Calculated properties

Within MACE-MPA-0 (machine-learned potential), tetragonal Sc2RhZn (space group P4/mmm, No. 123) is found to have an elastic stiffness constant C44 of 48.79 GPa, a Voigt-Reuss-Hill Poisson ratio ν_VRH of 0.283, a polycrystalline P-wave velocity of 4.851 km/s, an aggregate shear-wave velocity VS of 2.667 km/s and a θD from the mean sound velocity of 340.1 K.